Crystal	Theory	Remark	N-H bond length within the adsorbate [Å]
Ta(HCl)(NH)Cl_ad on N-term. ε-TaN(101̄1)	rev-vdW-DF2	some starts fell apart, so it may be short-lived	1.03
Ti(NH)Br₄ on the mixed nitrogen/titanium-terminated TiN (100) surface	rev-vdW-DF2	-	1.02